Calculated properties

Compound  Symmetry  Case  Method  Result
LaCr2Si2C  P4/mmm  (100) surface, ending in half a plane of CrSi2 over LaCrC  DFT-r2SCAN  average surface stress (f_xx + f_yy)/2 (positive in tension) 0.7 N/m
chalcopyrite copper indium selenide  I-42d  hydrogen interstitial defect (H_i), in the growth that favours it most  r²SCAN with HSE06 band edges  formation energy ΔE_f with the Fermi level at the center of the bandgap 1.47 eV